| formula | symmetry | case | theory | result |
|---|---|---|---|---|
| monoclinic BaFeSbSe4 | P21/c, #14 | - | r2SCAN | calculated band gap 1.15 eV |
| AlSiCN | P3m1 | - | diffusion Monte Carlo on cohesion (with LDA's fixed nodes) | DMC cohesive energy 6.11 eV per atom |
| tetragonal TiVN2 | I41/amd, #141 | double counting: fixed, bands: pbesol, kelvin: 600 | PBEsol+DMFT at 600 K with a fixed double counting, paramagnetic | paramagnetic DMFT band gap 0.0 eV; mass enhancement m*/m from DFT+DMFT 1.90; γ per formula unit (DMFT) 12.5 mJ/(mol K²); largest PM-state long-lived site magnetic moment along one axis calculated with DMFT 0.80 μ_B; largest instantaneous local magnetic moment along one axis from DMFT 1.91 μ_B |
| orthorhombic CaCu4O3 | Pmmm, #47 | - | r2SCAN | net magnetic moment μ 0.00 μB per atom |